DFT results

Rb3K3BaHfNb6O21 (R3)
functional: r²SCAN
static ε$_{r}$: 42.3

Hf2 O13 Sn4 Ta2 (C222$_{1}$)
functional: r²SCAN
magnetic moment: 0.00 μB/atom

Y5RhAu9 (Cm)
functional: r²SCAN
minimum over directions of the r2SCAN phonon-limited resistivity ρ at room temperature: 22.14 μΩ cm
resistivity anisotropy ρ$_{max}$/ρ$_{min}$ (r2SCAN): 1.46
electrical resistivity due to phonon scattering at 77 K, calculated with Ziman's formula and the r2SCAN functional: 5.46 μΩ cm
temperature coefficient of the phonon-limited resistivity at room temperature in r2SCAN: 0.344 % per K
r2SCAN Drude scattering time τ at room temperature: 16.2 fs
r2SCAN plasma frequency: 3.43 eV

monoclinic AlNbO4 (C2/m)
functional: r²SCAN, at 300 K with vibrations
mean atomic volume at room temperature (r²SCAN, lattice vibrations included): 11.85 Å³/atom

B2 Ge1 Ni5 O10 (Pnma)
functional: r²SCAN+U
crystal density: 5.45 g/cm³

SrC3Br (P-3m1)
functional: r²SCAN
cell volume per atom: 18.6 Å³/atom

Ge1 Te3 (R$\bar{3}$m)
functional: vdW-DF3-opt2
ΔE$_{f}$: 0.01 eV per atom

Li2 O5 Si2 (Aem2)
functional: r²SCAN
a-axis lattice thermal conductivity at room temperature (r2SCAN, phonon BTE): 9.04 W/m-K
b-axis κ$_{l}$ at room temperature obtained by solving the BTE with the r²SCAN functional: 10.56 W/m-K
κ$_{L}$ along c at room temperature (r2SCAN-BTE): 14.50 W/m-K
phonon mean-free-path at a normalised accumulated thermal conductivity of 0.5 at room temperature (Peierls–Boltzmann equation, r²SCAN): 80.7 nm
κ$_{L}$ (avg., isotopically pure, 300 K, r2SCAN-BTE): 11.46 W/m-K
proportion of heat-carrying phonon scattering due to four-phonon interactions in an r2SCAN BTE calculation at room temperature: 11.5 %

Ru1 Si2 (Cmce), temperature: 300, carriers: holes, doping: 19
functional: r²SCAN
AMSET hole mobility along the second-best axis at room temperature: 1072 cm2/V·s
Fröhlich scattering fraction for holes in the impurity-free crystal at room temperature: 100 %
1/τ$_{POP}$ (holes, pure crystal, 300 K): 7.6 per ps
AMSET carrier mobility at a p-type doping level of 10¹⁹ cm⁻³ and T = 300 K: 678 cm2/V·s
electrical conductivity σ computed with AMSET for 10¹⁹ cm⁻³ hole doping at room temperature: 1086 S/cm
peak thermoelectric power factor (PF) for holes along the most favorable axis calculated with AMSET at room temperature: 12.2 μW/(cm K²)

B1 W2(101) surface (I4/mcm)
functional: r²SCAN
work function φ: 4.37 eV

Cs1 La1 Ni6 P6 Sr1 (P4/nmm)
functional: r²SCAN
cell volume per atom: 18.0 Å³/atom

Cu3 O19 Ta7 (P6$_{3}$)
functional: r²SCAN+U
ΔE$_{f}$: -2.78 eV per atom